When vacancy-mediated migration of Al in hexagonal TaB$_2$ (P6/mmm, #191) (substitutional on the Ta site, paired with V_Ta) is calculated with RPBE on r2SCAN geometries (remark: the same calculation in r2SCAN missed its lab check), the extrinsic diffusion activation energy (fixed vacancy concentration) is 4.88 eV.
When vacancy-mediated migration of Cu in hexagonal WC (P-6m2, #187) (substitutional on the C site, paired with V_C) is calculated with PBEsol on r2SCAN geometries (remark: the same calculation in r2SCAN missed its lab check), the extrinsic diffusion activation energy (fixed vacancy concentration) is 2.17 eV.
We ran PBEsol on r2SCAN geometries on vacancy-mediated migration of Sn in trigonal Ta$_2$N (P-31m, #162) (substitutional on the Ta site, paired with V_Ta) (remark: the same calculation in r2SCAN missed its lab check) and found that its extrinsic diffusion activation energy (fixed vacancy concentration) is 3.39 eV.
We ran DFT (r2SCAN) on vacancy-mediated migration of Mo in hexagonal Ti$_5$Si$_3$ (P6$_3$/mcm, #193) (substitutional on the Ti site, paired with V_Ti) (remark: this method missed its lab check; a lower path may be missing) and found that its extrinsic diffusion activation energy (fixed vacancy concentration) is 3.14 eV.
When La migration by the vacancy mechanism in TiAl3 (I4/mmm) (on Al's site, paired with a vacancy of Al) is calculated with PBEsol on r2SCAN geometries (remark: the same calculation in r2SCAN missed its lab check), the extrinsic diffusion activation energy (fixed vacancy concentration) is 0.68 eV.
We ran RPBE on r2SCAN geometries on vacancy-mediated migration of Mg in cubic CoSi$_2$ (Fm-3m, #225) (substitutional on the Si site, paired with V_Si) (remark: the same calculation in r2SCAN missed its lab check; an upper bound) and found that its extrinsic diffusion activation energy (fixed vacancy concentration) is 1.38 eV.
We ran PBEsol on r2SCAN geometries on vacancy-mediated migration of Ni in cubic TiC (Fm-3m, #225) (substitutional on the C site, paired with V_C) (remark: the same calculation in r2SCAN missed its lab check) and found that its extrinsic diffusion activation energy (fixed vacancy concentration) is 2.08 eV.
We ran PBEsol on r2SCAN geometries on vacancy-mediated migration of Ge in tetragonal Ti$_2$N (P4$_2$/mnm, #136) (substitutional on the Ti site, paired with V_Ti) (remark: the same calculation in r2SCAN missed its lab check) and found that its extrinsic diffusion activation energy (fixed vacancy concentration) is 1.51 eV.
When vacancy-mediated migration of Pt in cubic TiN (Fm-3m, #225) (substitutional on the N site, paired with V_N) is calculated with RPBE on r2SCAN geometries (remark: the same calculation in r2SCAN missed its lab check), the extrinsic diffusion activation energy (fixed vacancy concentration) is 3.03 eV.
We ran DFT (r2SCAN) on vacancy-mediated migration of Ru in tetragonal Mo$_2$N (I4$_1$/amd, #141) (substitutional on the Mo site, paired with V_Mo) (remark: this method missed its lab check; the host's order may not be its lowest; the perfect host can distort, which makes this less sure; may not be converged with the cell's size; a lower path may be missing) and found that its extrinsic diffusion activation energy (fixed vacancy concentration) is 2.35 eV.
We ran PBEsol on r2SCAN geometries on vacancy-mediated migration of Co in orthorhombic NiSi (Pnma, #62) (Si-site species + V_Si pair, cell setting with b < a < c) (remark: the same calculation in r2SCAN missed its lab check; an upper bound) and found that its extrinsic diffusion activation energy (fixed vacancy concentration) is 0.76 eV.
We ran optB86b-vdW on r2SCAN geometries on vacancy-mediated migration of Al in hexagonal MoC (P-6m2, #187) (substitutional on the C site, paired with V_C) (remark: the same calculation in r2SCAN missed its lab check; an upper bound) and found that its extrinsic diffusion activation energy (fixed vacancy concentration) is 1.93 eV.